Simulation summary

rVV10 predicts that C20H10I8O4 in P-1 has a heat of formation of -0.2 eV atom⁻¹.
r²SCAN gives Cd2Al2S2Se3 in P-3m1 (remark: doubtful: it includes the strain energy of another functional's geometry) a heat of formation of -0.9 eV atom⁻¹.